Simulation summary

* Li3BiO4 (space group I-43m): MACE-MPA-0 (machine-learned potential) formation energy per atom -1.65 eV per atom